Computed values

crystal & symmetry & case & functional & remark & work function φ [eV] \\
\hline
Ga$_3$Ta$_2$ & - & slab cut parallel to the (100) plane, thickness ≈ 10 Å, indexed as {310} in the underlying cubic cell, In substituted for the outermost Ga & DFT (PBEsol) & - & 4.16 \\
(110) MgAgAs-type AuPbY surface & - & film 11.9 angstroms in thickness & DFT (r2SCAN) & - & 3.94 \\
Te$_2$W & - & freestanding sheet & DFT (PBEsol) & - & 4.47 \\
(010) Mo$_2$Ta$_2$W surface & Fmmm & film 6.8 angstroms in thickness & DFT (PBEsol) & - & 4.84 \\
(100) MnNaP surface & P4/nmm & film 7.4 angstroms in thickness & DFT (r2SCAN) & doubtful & 3.04 \\
Sn & - & slab cut parallel to the (110) plane, t ≈ 12 Å, outermost Sn atoms replaced with In & DFT (PBEsol) & - & 3.95 \\
(0001) β-N$_4$Sn$_3$ surface & P6$_3$/m & film 5.2 angstroms in thickness & vdW-DF & - & 5.67 \\
(11$\bar{2}$0) CNZr$_2$ surface & R$\bar{3}$m & film 6.5 angstroms in thickness & DFT (r2SCAN) & - & 3.12 \\